First-principles data

According to HISS, P substituting for N (next to 3 Sc and 3 Y) in YSc4InN6 (P-3m1) (1 in 18) has a theoretical maximum gap around the Fermi energy of 1.371 eV and a theoretical HOMO-LUMO energy gap ΔE_HL of 1.371 eV.
According to r²SCAN+D3(BJ), BeAl13P4As10 (C2) has a theoretical maximum gap around the Fermi energy of 1.595 eV and a theoretical HOMO-LUMO energy gap ΔE_HL of 0.000 eV.
According to DD-r²SCANH, Cd7ZnS8 (Amm2) has a theoretical maximum gap around the Fermi energy of 2.698 eV and a theoretical HOMO-LUMO energy gap ΔE_HL of 2.698 eV.
At the GFN1-xTB (tight binding) level, a neutral Te-on-Se antisite in a sheet of Pt3TeS4Se (36-atom cell) shows a theoretical maximum gap around the Fermi energy of 1.185 eV and a theoretical HOMO-LUMO energy gap ΔE_HL of 1.185 eV.
At the HSE06 level, the point defect Se_Cl in LiH3N3C3O3Cl (R3m) (1 in every 4 substituted) shows a theoretical maximum gap around the Fermi energy of 2.694 eV, a theoretical HOMO-LUMO energy gap ΔE_HL of 1.698 eV, a total spin moment per cell of 1 μ_B and a maximum atom-resolved spin moment of 0.435 μ_B.
At the HSE06 level, the neutral point defect Te_i in Cd2Zn4SeTe5 (P3m1) (36-atom simulation cell) shows a theoretical maximum gap around the Fermi energy of 1.202 eV and a theoretical HOMO-LUMO energy gap ΔE_HL of 1.202 eV.
At the GAM level, Ga2GeO5 (Pnnm) shows a theoretical maximum gap around the Fermi energy of 2.328 eV and a theoretical HOMO-LUMO energy gap ΔE_HL of 2.328 eV.
According to HSE06, the point defect P_Bi in rhombohedral Ba2BiSbO6 (1 in every 4 substituted) has a theoretical maximum gap around the Fermi energy of 2.443 eV and a theoretical HOMO-LUMO energy gap ΔE_HL of 2.443 eV.
At the HSE06 level, the point defect Ga_Zn in strontium calcium zinc oxide (SrCa2ZnO4) (Cmcm) (doped with 25% gallium) shows a theoretical maximum gap around the Fermi energy of 4.093 eV and a theoretical HOMO-LUMO energy gap ΔE_HL of 0.000 eV.
At the HSE06 level, MgCdTe2 (R3m) shows a theoretical maximum gap around the Fermi energy of 2.097 eV and a theoretical HOMO-LUMO energy gap ΔE_HL of 2.097 eV.
According to HSE06, rock-salt PbSe (Fm-3m) has a theoretical maximum gap around the Fermi energy of 0.808 eV and a theoretical HOMO-LUMO energy gap ΔE_HL of 0.808 eV. Experiment gives it a band gap of 0.26 eV (NaCl type, at L).
At the HSEsol level, the neutral point defect Cs_Rb in cesium rubidium indium iodide (Cs2RbInI4) (P2/m) (32-atom simulation cell) shows a theoretical maximum gap around the Fermi energy of 3.625 eV and a theoretical HOMO-LUMO energy gap ΔE_HL of 3.625 eV.